DFT results

Compound & System & Functional & Remark & Result \\
\hline
amorphous mixed oxide of indium, gallium and zinc in the atomic proportions 4:1:1 & hydroxyl's O at interstitial H (charge +1) & r²SCAN with half a core hole & such values missed their lab check; a learned potential made the glass; some sites aren't minima in HSE06; some sites include a lasting rearrangement of the glass & centroid of the O K-edge absorption (over 528 to 548 eV, with 1 eV broadening, calibrated to ZnO's measured peak, mean over the 4 sites where it's bonded to 2 In) 539.88 eV; centroid of the O K-edge absorption (over 528 to 548 eV, with 1 eV broadening, calibrated to ZnO's measured peak, mean over the 4 sites where it's bonded to 2 In and 1 Ga) 540.13 eV; centroid of the O K-edge absorption (over 528 to 548 eV, with 1 eV broadening, calibrated to ZnO's measured peak, mean over the 6 sites where it's bonded to 2 In and 1 Zn) 539.91 eV; centroid of the O K-edge absorption (over 528 to 548 eV, with 1 eV broadening, calibrated to ZnO's measured peak, mean over the 11 sites where it's bonded to 3 In) 539.79 eV; shift of the onset of the O K-edge absorption (relative to the same atom without the defect, mean over 30 sites) 2.01 eV; shift of the onset of the O K-edge absorption (relative to the same atom without the defect, lowest of 30 sites) 1.04 eV \\
amorphous mixed oxide of indium, gallium and zinc in the atomic proportions 1:3:2 & hydroxyl's O at interstitial H (charge +1) & r²SCAN with half a core hole & such values missed their lab check; a learned potential made the glass; some sites include a lasting rearrangement of the glass & centroid of the O K-edge absorption (over 528 to 548 eV, with 1 eV broadening, calibrated to ZnO's measured peak, mean over the 6 sites where it's bonded to 1 In and 1 Ga) 540.20 eV; centroid of the O K-edge absorption (over 528 to 548 eV, with 1 eV broadening, calibrated to ZnO's measured peak, mean over the 4 sites where it's bonded to 1 In, 1 Ga and 1 Zn) 540.02 eV; centroid of the O K-edge absorption (over 528 to 548 eV, with 1 eV broadening, calibrated to ZnO's measured peak, mean over the 3 sites where it's bonded to 1 In and 1 Zn) 539.90 eV; centroid of the O K-edge absorption (over 528 to 548 eV, with 1 eV broadening, calibrated to ZnO's measured peak, mean over the 5 sites where it's bonded to 1 In and 2 Zn) 540.05 eV; shift of the onset of the O K-edge absorption (relative to the same atom without the defect, mean over 35 sites) 2.01 eV; shift of the onset of the O K-edge absorption (relative to the same atom without the defect, lowest of 35 sites) 1.44 eV \\
amorphous In-Ga oxide (In:Ga = 1:2) & O atom (of those within 4 Å) whose 1s level changes most at an O vacancy (charge +2) & r²SCAN with a full core hole & such values missed their lab check; a learned potential made the glass; some sites include a lasting rearrangement of the glass & centroid of the O K-edge absorption (over 528 to 548 eV, with 1 eV broadening, calibrated to ZnO's measured peak, mean over the 8 sites where it's bonded to 3 Ga) 538.88 eV; centroid of the O K-edge absorption (over 528 to 548 eV, with 1 eV broadening, calibrated to ZnO's measured peak, mean over the 5 sites where it's bonded to 2 In and 1 Ga) 538.45 eV; centroid of the O K-edge absorption (over 528 to 548 eV, with 1 eV broadening, calibrated to ZnO's measured peak, mean over the 6 sites where it's bonded to 2 In and 2 Ga) 538.67 eV; centroid of the O K-edge absorption (over 528 to 548 eV, with 1 eV broadening, calibrated to ZnO's measured peak, mean over the 16 sites where it's bonded to 1 In and 2 Ga) 538.59 eV; shift of the onset of the O K-edge absorption (relative to the same atom without the defect, mean over 37 sites) -0.02 eV; shift of the onset of the O K-edge absorption (relative to the same atom without the defect, lowest of 37 sites) -1.62 eV \\
a-InGaO (In:Ga = 1:1) & O atom (of those within 4 Å) whose 1s level changes most at an O vacancy (charge 0) & r²SCAN with a full core hole & such values missed their lab check; a learned potential made the glass; some sites may ionize in a larger cell; some sites aren't minima in HSE06; some sites include a lasting rearrangement of the glass & centroid of the O K-edge absorption (over 528 to 548 eV, with 1 eV broadening, calibrated to ZnO's measured peak, highest of 32 sites) 539.24 eV; scatter (1σ) of the centroid of the O K-edge absorption (over 32 sites) 0.30 eV; centroid of the O K-edge absorption (over 528 to 548 eV, with 1 eV broadening, calibrated to ZnO's measured peak, mean over the 5 sites where it's bonded to 3 Ga) 538.56 eV; centroid of the O K-edge absorption (over 528 to 548 eV, with 1 eV broadening, calibrated to ZnO's measured peak, mean over the 11 sites where it's bonded to 2 In and 1 Ga) 538.42 eV; centroid of the O K-edge absorption (over 528 to 548 eV, with 1 eV broadening, calibrated to ZnO's measured peak, mean over the 3 sites where it's bonded to 2 In and 2 Ga) 538.40 eV; centroid of the O K-edge absorption (over 528 to 548 eV, with 1 eV broadening, calibrated to ZnO's measured peak, mean over the 3 sites where it's bonded to 3 In) 538.52 eV \\